First-principles data

DFT-r2SCAN run on antiperovskite CdNNi3 finished: B_0 = 203 GPa
r2SCAN+rVV10 run on DySbSc (space group #129) finished: equilibrium crystal shape (ECS) elongation = 1, ECS flatness = 1.139, area-averaged γ of the equilibrium crystal shape (ECS) = 1.21 J/m^2, nanoparticle formation energy (size 5 nm) = -0.779 eV per atom, sphericity (Wulff construction) = 0.93